ωB97M-V/C-PCM//B3LYP-D4 run on the aqueous cleavage of the Si-O bond of Si(OH)2F-OSiH3 (a cluster model of SiO2) by F⁻, 1 further explicit water, etchant at 1 mol/L, associative path (remark: this method missed its lab check; the change with temperature is unreliable; with so few waters the barrier may be far off) finished: log10 of the Eyring rate constant per bond (s⁻¹) at 80 °C and 1 M etchant = 4.1
harmonic transition-state theory on r²SCAN+rVV10//rev-vdW-DF2 run on H2O* → OH* + H* on Ru(10-15) precovered with 2.2 tmm nm⁻², 1.35 nm² cell, tmm: trimethylenemethane (remark: the same calculation in rev-vdW-DF2 missed its lab check on clean surfaces' barriers; the layer rearranges into a lower form than its reference; the layer has a lower arrangement that the search missed; counts from the reactant's rearranged layer; the search may have missed a lower arrangement of the layer) finished: log₁₀ of the forward rate constant kf (s⁻¹) at 200 °C = 7.3, log₁₀ of the forward rate constant kf (s⁻¹) at 300 °C = 8.2, log₁₀ of the forward rate constant kf (s⁻¹) at 400 °C = 8.9
rev-vdW-DF2 run on the reaction HCl* → Cl* + H* on Ni-terminated δ-Ni2Si(100) (axes b < a < c) precovered with 5.7 Cl per nm², 1.05 nm² cell (remark: this method missed its lab check on clean surfaces' barriers; the clean surface's value is doubtful) finished: transition-state energy relative to that on the clean surface, both referenced to the gas phase = 0.04 eV
r²SCAN + transition-state theory run on Cl_i in a-In-Ga-Zn-O (In:Ga:Zn = 2:1:1), site-averaged value (remark: a learned potential made the glass; not checked against measurements; a lower hop is often missed; one hop doesn't show how mobile it is) finished: log10(rate/s⁻¹) of the lowest-barrier Cl hop to a new site, q = -1, T = 100 °C = -8.0, log10(rate/s⁻¹) of the lowest-barrier Cl hop to a new site, q = -1, T = 250 °C = -1.9, log10(rate/s⁻¹) of the lowest-barrier Cl hop to a new site, q = -1, T = 400 °C = 1.6
HSE06 ΔSCF on r²SCAN+rVV10 geometries run on adsorbate-free (100) surface of Si0.5Ge0.5 with p(2×2)-ordered tilted dimers, O atom (bonded to 2 Si of the surface) of reacted N2O (split into N2 (with no bond to the surface) and O (on Si)), adsorbed at an areal density of 0.82/nm² (remark: not checked against measurements; one random arrangement of the alloy; other products may be lower) finished: O 1s binding energy shift relative to O bonded to N in gas-phase N2O = -5.68 eV
RPBE//rev-vdW-DF2 run on reaction ZrCp2Cl2(g) + 2 SiH4(g) → ZrSi2(s) + 2 CpH(g) + 2 H2(g) + 2 HCl(g) (remark: this method missed its lab check, putting depositions too far uphill) finished: electronic reaction energy ΔEr = 2.83 eV, reaction free energy at 200 °C with each gas at 1 bar = 0.91 eV, reaction free energy at 300 °C with each gas at 1 bar = 0.52 eV, reaction free energy at 400 °C with each gas at 1 bar = 0.13 eV
PBEsol on HSE06 geometries run on all-amorphous Al2O3-on-In3GaZn2O8 stack, O vacancy (charge 0; 5.2 Å into the amorphous Al2O3 from the interface; nearest its centre are Al at 1.6 Å, Al at 2.0 Å and Al at 2.1 Å) in a stack (remark: atoms' shifts narrowly missed their lab check; one small model of the interface) finished: initial-state O 1s binding energy shift due to the defect, for a single atom 3.2 Å from the defect centre = -0.03 eV, initial-state Al 2p binding energy shift due to the defect, for a single atom 3.4 Å from the defect centre = 0.14 eV, initial-state Al 2p binding energy shift due to the defect, for a single atom 3.6 Å from the defect centre = 0.04 eV, initial-state O 1s binding energy shift due to the defect, for a single atom 3.7 Å from the defect centre = 0.15 eV
r²SCAN ΔSCF on r²SCAN+rVV10 geometries run on bare Cu(111), Si atom (bonded to 2 H and 2 N, and to 2 Cu of the surface) of intact adsorbed SiH2(NEt2)2, coverage 0.67 per nm² (remark: its lab check passed, but had no case like this) finished: Si 2p3/2 core-level binding energy relative to EF (calibrated against one experimental peak) = 100.73 eV